First-principles data

We ran HSE06 on NbSiO4 in I41/amd and found that its net moment is 0.00 μB per atom.
We ran Boltzmann equation in r2SCAN on CuBe18BSe16S4 in P-42m (temperature: 300) and found that its mean lattice thermal conductivity in r2SCAN at 300 K is 31.8 W/(m K), its lattice thermal conductivity in its worst direction at 300 K by the Boltzmann equation in r2SCAN is 20.77 W/(m K), its ratio of the best direction's lattice thermal conductivity to the worst's at 300 K by the Boltzmann equation in r2SCAN is 1.80, its mean width of the phonons, as a share of their frequency, at 300 K by the Boltzmann equation in r2SCAN is 0.37 % and its share of the lattice thermal conductivity that is tunnelling between modes at 300 K by the Boltzmann equation in r2SCAN is 1.90 %.